formula; space group; case; functional; remark; result
Mg5Si; P-62m, No. 189; -; AM05; doubtful; electronic DOS in a window of about ±0.2 eV centered on the Fermi energy 0.400 states/eV per atom
Au2SiY3; P4/mmm, No. 123; -; MN15-L; -; electronic DOS in a window of about ±0.2 eV centered on the Fermi energy 0.786 states/eV per atom
AgInSc2; Pmmm, No. 47; -; HSE12s; -; "electronic DOS in a window of about ±0.2 eV centered on the Fermi energy 0.496 states/eV per atom; mean Fermi velocity ⟨vF⟩ 4.814 10⁵ m/s"
ScAgCd2; Fm-3m; on the lattice of ScAgZn2; r2SCAN; -; "electronic DOS in a window of about ±0.2 eV centered on the Fermi energy 0.336 states/eV per atom; mean Fermi velocity ⟨vF⟩ 6.376 10⁵ m/s"
Au5W; R32, No. 155; -; vdW-DF-cx; doubtful: the cells may be in different spin or electronic states, so their differences needn't come from the stated change; electronic DOS in a window of about ±0.2 eV centered on the Fermi energy 0.899 states/eV per atom
Co4Ni; Immm, No. 71; -; LDA+SOC; -; "electronic DOS in a window of about ±0.2 eV centered on the Fermi energy 1.195 states/eV per atom; largest on-site spin moment 1.597 μB; magnitude of the largest atomic orbital magnetic moment 0.070 μB"
Au5InP; P4/mmm, No. 123; -; PBEsol; -; electronic DOS in a window of about ±0.2 eV centered on the Fermi energy 0.344 states/eV per atom
CoIrNi2Si2; P4mm, No. 99; at the lattice parameters of IrPdNi2Si2; LDA; -; "electronic DOS in a window of about ±0.2 eV centered on the Fermi energy 1.027 states/eV per atom; near-EF spin polarization -45.09 %; largest on-site spin moment 0.605 μB"